Simulation summary

BaCoNb<sub>2</sub>O<sub>8</sub> in P-1 / r²SCAN+U / max. phonon frequency 899 cm⁻¹ / highest zone-center longitudinal optical phonon frequency 893 cm⁻¹ / ⟨ω<sub>ph</sub>⟩ 370 cm⁻¹ / Θ<sub>D</sub> from the first moment of the phonon DOS 709 K / widest gap in the phonon density of states 47 cm⁻¹ / ZPE 68.8 meV/atom
CdMgO<sub>2</sub> in R-3m / r²SCAN / max. phonon frequency 599 cm⁻¹ / highest zone-center longitudinal optical phonon frequency 599 cm⁻¹ / ⟨ω<sub>ph</sub>⟩ 300 cm⁻¹ / Θ<sub>D</sub> from the first moment of the phonon DOS 575 K / widest gap in the phonon density of states 0 cm⁻¹ / ZPE 55.8 meV/atom